Computed values

- SiO<sub>2</sub>(101) (α-cristobalite, 4.9 single silanols/nm²), band of the Si-O stretch of OH bonded to Si (mixed with the bend of OH bonded to Si; motion of the slab's own bonds; 9 modes per cell) at the reacting site before the step O-H* + Hf(OiPr)4 → O-Hf(OiPr)3* + iPrOH, cell area 1.6 nm²: r2SCAN+rVV10 mean length of the bonds involved in the stretch 1.630 angstrom, axial component of the bond's Cartesian interatomic force constant 26.3 eV/Å², proportion of the band due to the named motion 54 %
- amorphous Si3N4 with 4.3 NH2 and 4.3 NH per nm², etch step (*N)3Si(NH2) + HF(g) + HF(g) → (*N)2SiF(NH2) + *NH + HF(g) (HF breaking the Si-N back bond, with a second HF as the proton's relay), one Si at the site coordinated before the step to N at 1.73, 1.73, 1.79 and 1.79 Å, 1.16 nm² simulation cell: transition-state theory on rev-vdW-DF2//r2SCAN+rVV10 (remark: r2SCAN+rVV10 missed its lab check on barriers; a higher saddle may lie on the way; its edge-sharing tetrahedra may be unusually reactive; one patch of a glass that a learned potential made; one site of one small amorphous model; the saddle may be that of another motion; the surface is metastable, as it has a lower form; this method's largest rise lies between other states) log10 of the rate constant (s⁻¹) from the adsorbed state at 25 °C -0.5, log10 of the rate constant (s⁻¹) from the adsorbed state at 250 °C 5.1, log10 of the rate constant (s⁻¹) from the adsorbed state at 600 °C 8.1
- Si, complex formed by cobalt in an interstitial position and indium at a substitutional site, charge 0, spin 1, about C3v symmetry, nucleus: Co with 9 Si at 2.46 to 2.80 Å and 1 In at 2.57 Å, part of the defect and with the most spin: PBEsol on HSE06 geometries (remark: not checked against measurements) e²Qq/h (⁵⁹Co) 21.3 MHz
- Mo (space group Im-3m), Cu-H pair (Cu on Mo's site and interstitial H), separated by 1.68 Å, 2 host atoms adjacent to both, 3 Mo around H, 108-site supercell: r²SCAN (remark: not checked against measurements) E<sub>bind</sub> (> 0 attractive, < 0 repulsive) 0.405 eV